Crystal	Space group	Theory	Remark	Magnetic moment [μB per atom]
SrLa$_2$MnO$_6$	P6$_3$/mmc, No. 194	r2SCAN+U	-	0.00
NiTi$_2$NbN$_5$	P$\bar{6}$m2, No. 187	DFT-r2SCAN	the magnetic order is undecided	0.00
Mn$_7$C	Cmcm, No. 63	DFT-r2SCAN	-	0.00
NaLiCuOF$_2$	P1, No. 1	DFT-r2SCAN	the magnetic order is undecided	0.17
MnSi$_2$Bi	C2/m, No. 12	r2SCAN+rVV10	-	0.00
Nb$_2$SiO$_7$	P2/c, No. 13	r2SCAN+rVV10	-	0.00
WGa$_9$	Pbam, No. 55	DFT-r2SCAN	-	0.00
TbSn3Bi5	R3m	r2SCAN+rVV10	4f moments left out	0.00
Ag$_2$Ge$_2$RuS$_5$	P2$_1$/c, No. 14	r2SCAN+rVV10	-	0.00
TiCo$_2$Be	R$\bar{3}$m, No. 166	DFT-r2SCAN	the magnetic order is undecided	0.48
YFe$_3$Si$_2$	P6$_3$/mmc, No. 194	DFT-r2SCAN	-	0.98
Ag2TeO2	P21	r2SCAN+rVV10	-	0.00
WMn$_5$Al$_2$	P4/mmm, No. 123	DFT-r2SCAN	-	0.00
BF3	P21/c	r2SCAN+rVV10	-	0.00
Cu$_2$Se$_3$	R$\bar{3}$m, No. 166	r2SCAN+rVV10	-	0.00
LiBe$_4$N$_3$	R$\bar{3}$m, No. 166	DFT-r2SCAN	-	0.00
SrY2O4	Pnma	DFT-r2SCAN	-	0.00
Y$_3$Ni$_2$Al$_3$O$_{12}$	R$\bar{3}$, No. 148	DFT-r2SCAN	the magnetic order is undecided	0.10
MnAlBO$_5$	P2$_1$/c, No. 14	r2SCAN+U	-	0.00
CsLaFe$_{12}$O$_{20}$	F23, No. 196	DFT-HSE06	-	0.00
CaHg$_2$O$_3$	C2/c, No. 15	r2SCAN+rVV10	-	0.00
Sc4MnCo6Si	P-3m1	r2SCAN+rVV10	-	0.21
SnGe5Si	P21	DFT-r2SCAN	-	0.00
Mn$_4$NH$_3$	Pm$\bar{3}$m, No. 221	DFT-r2SCAN	-	0.00
LaAl$_3$Te$_6$	P2/c, No. 13	r2SCAN+rVV10	-	0.00
Zn$_6$SbAs$_3$	Ia$\bar{3}$, No. 206	HSE06+D3	-	0.00
LaVMn$_2$	P4/nmm, No. 129	DFT-r2SCAN	-	0.10
GeV$_2$O$_7$	Pnma, No. 62	r2SCAN+rVV10	-	0.00
Li$_2$NbV$_4$Mo$_7$N$_{16}$	Amm2, No. 38	DFT-r2SCAN	-	0.00
Cr$_4$Se$_3$S$_3$	Cmc2$_1$, No. 36	r2SCAN+rVV10	-	0.00
GeSb$_2$Po$_2$Te$_2$	R$\bar{3}$m, No. 166	r2SCAN+D4	-	0.00
PtWSe$_3$	P3, No. 143	r2SCAN+rVV10	-	0.00